formula, space group, case, functional, theoretical Eg^dir [eV], measured
clausthalite (PbSe), -, "(110) surface plane, 8.6 Å thin film", DFT-PBE, 1.128, "bulk PbSe (rocksalt, Fm-3m): smallest direct gap 0.29 eV (300 K, direct)"
rock-salt MgO, -, "(001) surface plane, 8.5 Å thin film", hybrid DFT (HSE06), 4.894, bulk MgO (Fm-3m): band gap 7.8 eV (direct)
AlGa5P6, "Cm, no. 8", "(010) surface plane, 11.7 Å thin film", DFT-PBE, 1.679, -
SnPS3, "R-3, no. 148", "2D sheet, 2 monolayers", DFT (LDA), 1.587, -
In3As2Sb, P3m1, "(11-20) surface, 6.6 Å film", HSE03, 0.974, -
CdHgZn2S4, "P3m1, no. 156", "(11-20) surface plane, 7.9 Å thin film", HSE06@PBE, 2.781, -
Cd2ZnTe3, "Imm2, no. 44", "(010) surface plane, 6.7 Å thin film", RPBE, 1.660, -
AlBN2, "P3m1, no. 156", "(11-20) surface plane, 5.7 Å thin film", WC, 2.460, -
TiSnO4, "Cmmm, no. 65", "(010) surface plane, 13.3 Å thin film", hybrid DFT (HSE06), 3.467, -
rutile HfO2, P42/mnm, "(001) surface, 4.8 Å film", HSE06@PBE, 4.092, bulk HfO2 (phase not stated): smallest direct gap 5.9 eV
scheelite-type BaWO4, "I41/a, no. 88", -, HSE06@PBE, 6.454, -
CaWO4, I41/a, "(001) surface, 5.8 Å film", DFT-PBE, 4.245, -
SnGeO4, "I41md, no. 109", "(110) surface plane, 7.0 Å thin film", hybrid DFT (HSE06), 3.193, -
β-Y2Si2O7, C2/m, "(110) surface, 16.1 Å film", DFT (LDA), 4.272, -
CsKTe3, "Cmc21, no. 36", "(110) surface plane, 13.9 Å thin film", HSE06@PBE, 1.248, -
MgCdZn2O4, "P3m1, no. 156", "(11-20) surface plane, 8.3 Å thin film", DFT-PBEsol, 1.306, -